{"compound": "rocksalt LaN", "system": "sheared by +1.5% between the [110] and [001] axes", "method": "r2SCAN", "mean distance to the nearest neighbour [Å]": 2.650, "shortest distance from N to its first shell of neighbours [Å]": 2.650, "longest distance from N to its first shell of neighbours [Å]": 2.650}
{"compound": "HfSi₂C₃", "space_group": "P3m1, trigonal", "method": "PBE", "formation energy [eV/atom]": -0.13}